Calculated properties

Formula & Symmetry & System & Method & Remark & Result \\
\hline
amorphous In-Ga-Zn-O (In:Ga:Zn = 1:3:2) & - & O atom (bonded to 1 In, 1 Ga and 1 Zn at 1.81 to 2.04 Å), no defects, quench #1 & HSE06 on r²SCAN geometries & such values missed their lab check; a learned potential made the glass & ¹⁷O quadrupole coupling constant (C_Q) 4.70 MHz \\
reaction cyclo[CH(SiCl3)CHCHCHCH]* → (Cp)* + SiCl3* on Si-terminated CoSi2(111) & - & - & harmonic transition-state theory on optB88-vdW//rev-vdW-DF2 & the same calculation in rev-vdW-DF2 missed its lab check on barriers & lg(k_fwd/s⁻¹) at 200 °C -2.1; lg(k_fwd/s⁻¹) at 300 °C 0.3; lg(k_fwd/s⁻¹) at 400 °C 1.9; log10 of the site-normalized backward rate constant in s⁻¹ at unit coverages, 300 °C -4.3; log10 of the probability of reaction per surface impingement from the gas at 300 °C -10.6 \\
hydrolytic Si–N scission mediated by aqueous NH3 in a Si(OH)3-N(SiH3)2 cluster representing silicon nitride & - & associative attack at 1 molar etchant, with 3 more water molecules included explicitly & ωB97M-V/SMD//B3LYP-D4 & this method missed its lab check & reactant-complex free energy at 25 °C, referenced to the free reactants 14.1 kJ/mol; ΔG_TS1 referenced to the separate reactants (Si–O bond making and H transfer, T = 25 °C) 58.6 kJ/mol; G(adduct intermediate) − G(separated reactants) at 25 °C 45.5 kJ/mol; ΔG(separated reactants → TS2) for Si–N bond cleavage with transfer of hydrogen at 25 °C 75.0 kJ/mol; Gibbs free energy of the product complex relative to the separated reactants at 25 °C -0.3 kJ/mol \\
c-Si & - & Ni at an interstitial site complexed with substitutional Al, charge 0, spin 1/2, about Cs symmetry, nucleus: Si with 1 Ni at 2.31 Å, 3 Si at 2.34 to 2.37 Å and 1 Al at 2.56 Å, 2.31 Å from the atom with the most spin, mean of 2 alike & DD-PBE0 on HSE06 geometries & - & spin density integrated over the atom's Voronoi cell 0.085 electrons \\
the reaction SiH2CH3* → CH3* + SiH2* on Si-terminated C54-TiSi2(111) & - & - & harmonic transition-state theory on RPBE//rev-vdW-DF2 & - & lg(k_fwd/s⁻¹) at 200 °C 3.9; lg(k_fwd/s⁻¹) at 300 °C 5.5; lg(k_fwd/s⁻¹) at 400 °C 6.6; log10 of the site-normalized backward rate constant in s⁻¹ at unit coverages, 300 °C 8.4 \\
cubic NiAl & Pm-3m & substitutional Si on the Al sublattice at an anti-phase boundary on (112), fault vector 1/2[11-1] & r2SCAN meta-GGA & - & QTAIM charge of Si in the site adjacent to the fault plane -0.23 e; shortest interatomic distance from Si at the site adjacent to the fault plane (closest site) 2.317 Å; Q_Bader(Si), far from the fault 0.17 e; Si nearest-neighbour distance far from the fault plane 2.401 Å; relaxation volume far from the fault -2.0 Å3 \\
clean Co(0001) & - & tricarbonyl(trimethylenemethane)ruthenium adsorbed on a full inhibitor layer of butanethiol (bound by BuSH → C4H9S* + ½ H2; 6.1 per nm²), less one molecule per cell,, at a gas pressure of 10 Pa, in a 1.47 nm² simulation cell & transition-state theory on r²SCAN+rVV10 & not checked against measurements; with estimated vibrations & log10 of the equilibrium fractional coverage by the intact molecule at 250 °C, ignoring reactions -9.8 \\
monoclinic HfO2(001) between TaN(001) electrodes & - & O atom (bonded to 3 Hf at 2.00 to 2.12 Å; 3.4 Å into the monoclinic HfO2(001) from the electrode's outer plane) in a stack & PBEsol ΔSCF on r²SCAN geometries & atoms' shifts narrowly missed their lab check; one small model of the interface; the stack has a lower, rebuilt form; the oxide's binding energies are probably too high & E_B(O 1s) relative to E_F, calibrated to one measured peak 531.32 eV \\
Rh & Fm-3m & Li on Rh's site at the coherent twin boundary on (111) & r2SCAN meta-GGA & this method missed its lab check & Δγ per 1% of sites (dilute random solution estimate) -7.2 mJ/m² \\
AlMe3 adsorbed on fluorinated rutile TiO2(110), with 5.2 terminal F and 5.2 bridging F per nm² & - & molecularly adsorbed at 0.87 per nm² & HSE06-D3//r²SCAN+rVV10 & not checked against measurements; the gap nearly closes, so it's sensitive to the cell and method; depends on the slab's thickness; counts from the monomer, though the vapour can be largely dimers; the surface is metastable, as it has a lower form; at best metastable, as a reacted form is lower in r2SCAN+rVV10 & E_ads (negative for stable adsorption) -0.46 eV \\
reaction 3 Rh(CH2CHCH2)3(g) + 8 SiH3Cl(g) → Rh3Si4(s) + 9 CH3CHCH2(g) + 4 SiCl2(g) + 15/2 H2(g) & - & - & ωB97M(2) with measured sublimation enthalpies and rev-vdW-DF2's formation energy of the solid & the same calculation in ωB97M-V missed its lab check & reaction enthalpy at 298 K -5.05 eV \\
transition state in the aqueous cleavage of the Si-H bond of Si(GeH3)(SiH3)(OH)-H (a cluster model of SiGe) by water & - & 3 further explicit waters, in pure water, direct path with no adduct; at this point: Si-O forms, Si-H breaks and 3 H transfers & B3LYP-D4/C-PCM & - & length of the Si–H bond to the leaving group 1.714 Å; imaginary frequency (absolute value) 638 cm⁻¹; Si-O distance (forming bond) 1.708 Å; angle of the bond being formed to the leaving-group bond 85 ° \\
amorphous In-Zn oxide (In:Zn = 1:1) & - & In atom (bonded to 4 O; to 5 O without the defect; 2.31 Å from the defect) at an O vacancy (charge +2; the missing O was bonded to 4 In; nearest metals In at 2.1 Å, In at 2.3 Å, In at 2.3 Å, In at 2.6 Å and Zn at 3.0 Å) & r2SCAN meta-GGA & not checked against measurements; a learned potential made the glass; without the cell's charged background, about 0.2 eV higher per unit of positive charge; with the core hole its sign may differ & initial-state In 1s core-level binding energy shift relative to the In average in the defect-free film 0.05 eV; initial-state indium 1s core-electron binding energy minus that of the same atom without the defect 0.24 eV \\
gas-phase dissociative ionization e⁻ + Hhfac → CF3C(OH)CHCO + CF3⁺ + 2 e⁻ & - & parent molecule: hexafluoroacetylacetone (enol) & B2GP-PLYP-D3(BJ)//ωB97X-D3(BJ) & this method's mean absolute error is over its lab check's limit & thermodynamic threshold energy at 0 K 12.71 eV \\
the gas-phase dissociative ionization e⁻ + Mg(thd)2 → Mg(thd) + thd⁺ (rearranged) + 2 e⁻ & - & thd: 2,2,6,6-tetramethyl-3,5-heptanedionato & B2GP-PLYP-D3(BJ)//ωB97X-D3(BJ) & not checked against measurements & thermodynamic threshold energy at 0 K 11.60 eV \\
P42/nmc-phase HfO2 whose cation sites are 6.25% Y and whose O sites are 1.56% vacant, the vacancies compensating the dopant & - & coherent with the (001) plane of the polar phase at +2% biaxial strain, in its own most stable orientation, one SQS supercell (Hf30Y2O63) & r²SCAN+rVV10 & the tetragonal cell is distorted, and is tetragonal only on average & average effective coordination number of Y 7.4; d_mean(Y), bond length 2.331 Å; average effective coordination number of Hf 6.2; d_mean(Hf), bond length 2.117 Å; average effective coordination number of O 3.2; d_mean(O), bond length 2.126 Å \\
InGaZnO4 in a low-density amorphous state at 5.24 g/cm³ & - & In atom (bonded to 6 O; 3.99 Å from the defect) at an O vacancy (charge 0; the missing O was bonded to 1 Ga and 2 Zn; nearest metals Ga at 1.6 Å, Zn at 1.7 Å, Zn at 2.1 Å, Zn at 2.9 Å and Ga at 3.0 Å) & r2SCAN meta-GGA & such values missed their lab check, which had only other elements; a learned potential made the glass; includes a lasting rearrangement of the glass & ¹¹⁵In C_Q 314 MHz; EFG asymmetry parameter η 0.83 \\
Ca/Hf co-substituted wurtzite AlN with cation-site fractions of 8.33% Ca and 8.33% Hf & - & σ = 0, single SQS configuration, Al40Ca4Hf4N48 & r²SCAN+rVV10 & - & average effective coordination number of Al 3.9; d_mean(Al), bond length 1.901 Å; average effective coordination number of Ca 4.0; d_mean(Ca), bond length 2.249 Å; average effective coordination number of Hf 4.1; d_mean(Hf), bond length 2.051 Å \\
amorphous SiO2 with a free OH surface concentration of 1.4 × 10¹⁴ cm⁻² & - & one impact of a neutral 50 eV Ar atom, incident at 75° from the normal, on a line that passes 1.57 Å from O 0.6 Å below the top and 1.87 Å from O 0.4 Å below the top, slab at 0 K, depths below the host's highest atom, negative above it & r²SCAN molecular dynamics & one trajectory, not a mean; a learned potential made the glass & projectile depth at 23.7 fs -0.89 Å; projectile depth at 26.4 fs -0.85 Å; projectile depth at 40.4 fs -0.93 Å; projectile depth at 54.6 fs -1.40 Å; projectile depth at 64 fs -1.78 Å; projectile depth at 78.1 fs -2.39 Å \\
gaseous AlMe3(thf) & - & name: trimethyl(tetrahydrofuran)aluminium & ωB97X-D3(BJ) & - & central atom–ligand distance d(Al–C) 1.982 Å; r(Al-O) 1.988 Å; min ∠C-Al-C 117 °; largest ∠C–Al–C 118 °; C-Al-O bond angle (min.) 100 °; maximum C–Al–O valence angle 101 ° \\
thiophene adsorbed on amorphous HfO2 with 6.7 OH per nm² & - & coverage 0.84 per nm², intact & r²SCAN+rVV10 & one small patch, and a learned potential made the glass & net atoms-in-molecules (Bader) charge on the adsorbate 0.01 e; vacuum level shift upon adsorption -0.05 eV \\
amorphous In-Ga-Zn oxide (In:Ga:Zn = 2:2:1) & - & Zn atom (bonded to 4 O; 3.26 Å from the defect) at interstitial H (charge -1; as a hydroxyl; nearest metals Zn at 2.4 Å, In at 2.7 Å, In at 2.8 Å, Ga at 2.9 Å and In at 3.1 Å) & LAK on r²SCAN geometries & such values missed their lab check; a learned potential made the glass; metals trap two of the electrons, and in HSE06 such forms are almost never as stable as charge +1; the sign means little, as η is near 1 & ⁶⁷Zn quadrupolar coupling constant C_Q 16.1 MHz \\
amorphous In-Ga-Zn-O (In:Ga:Zn = 1:1:2) & - & 18 In atoms, no defects, quench #5 & LAK on r²SCAN geometries & such values missed their lab check, which had only other elements; a learned potential made the glass & all-site mean magnitude of C_Q (e²qQ/h) for ¹¹⁵In 222 MHz; ⟨abs(C_Q)⟩ of ¹¹⁵In over the 11 sites with 5 In–O bonds each 234 MHz; ⟨abs(C_Q)⟩ of ¹¹⁵In over the 6 sites with 6 In–O bonds each 218 MHz \\
electron-induced dipolar dissociation of gaseous CoClBr2 into Cl⁻ and CoBr2⁺ & - & - & B2GP-PLYP-D3(BJ)//ωB97X-D3(BJ) & not checked against measurements; a ground state's spin is unsure & thermodynamic threshold energy at 0 K 8.32 eV \\
AlSb & F-43m & Zr on Al's site & DD-RSH-CAM & - & distance between Zr and its nearest neighbor Sb in the +1 charge state 2.78 Å; zirconium displacement from the lattice site in the +1 charge state 0.17 Å; distance between Zr and its nearest neighbor Al in the -1 charge state 2.88 Å; zirconium displacement from the lattice site in the -1 charge state 2.41 Å; distance between Zr and its nearest neighbor Al in the -2 charge state 2.81 Å; zirconium displacement from the lattice site in the -2 charge state 2.56 Å \\
pristine TiN (100) facet & - & Cl atom (bonded to Si, and to Ti of the surface; one of 4 alike) of intact adsorbed SiCl4, coverage 0.86 × 10¹⁴ cm⁻² & RPBE ΔSCF on r²SCAN+rVV10 geometries & its lab check passed, but had no case like this; at best metastable, as a reacted form is lower & E_B(Cl 2p3/2) (E_F = 0, calibrated to one experimental line) 199.54 eV \\
second intermediate in the aqueous cleavage of the Si-O bond of Si(OH)3-OAl(OH)2(H2O) (a cluster model of a silicate of Al) by H3PO4 & - & 3 further explicit waters, etchant at 1 mol/L, associative path; at this point: adduct & B3LYP-D4/C-PCM & - & length of the Si–O bond to the leaving group 1.837 Å \\
dissociative electron attachment to gas-phase W(CO)4(PH3) producing W(CO)3(PH3)⁻ and CO & - & - & B2GP-PLYP-D3(BJ)//ωB97X-D3(BJ) & not checked against measurements & thermodynamic threshold energy at 0 K 0.50 eV \\
the reactant complex of the gas-phase reaction HN(CH3)2 + cyclo[NHSiH2NHSiH2] → CH3N(CH3)SiH2NHSiH2NH2 & - & singlet; second reactant: a molecular model of a silazane ring of two Si; surface modeled: silicon nitride & ωB97X-D3(BJ) & - & Hirshfeld charge of the first reactant fragment 0.23 e \\
bare non-crystalline Al2O3 & - & Cl atom (bonded to Hf; Cl-Hf 2.35 Å) of intact adsorbed HfCl4, coverage 0.90 × 10¹⁴ cm⁻² & r²SCAN+rVV10 & one small patch, and a learned potential made the glass; at best metastable, as a reacted form is lower & z coordinate relative to the highest non-hydrogen atom of the slab without adsorbate 3.9 Å \\
rutile TiO2 & - & (101) film strained 50% of the way to the lattice of MoO2, space group P1, the ideal rutile cell's axes, single domain at 0 K and fixed strain & DFT-LDA & the same calculation in r2SCAN+rVV10 missed its lab check; its symmetry isn't settled; r2SCAN+rVV10 missed a lab check of how strain shifts anatase's soft mode; undoped rutile TiO2 comes out much too soft & out-of-plane polarization change ΔP_⊥ under a field of 1 MV/cm applied in the softer sense 28.50 μC/cm2; out-of-plane W_st at 1 MV/cm (softer field polarity) 10.93 J/cm³ \\
the aqueous cleavage of the Si-F bond of Si(OH)3-F by NH3 & - & 3 further explicit waters, etchant at 1 mol/L, associative path & r²SCAN-D4/SMD//B3LYP-D4 & this method missed its lab check; the change with temperature is unreliable & log10 of the Eyring rate constant per bond (s⁻¹) at 80 °C and 1 M etchant 2.0 \\